crystal, symmetry, method, mean Bader basin volume (Y) [Å³], mean Bader basin volume (Cu) [Å³], mean Bader basin volume (P) [Å³], mean Bader basin volume (H) [Å³]
tetragonal CuYPH, P4/nmm, DFT (r2SCAN), 14.2, 11.8, 20.9, 8.3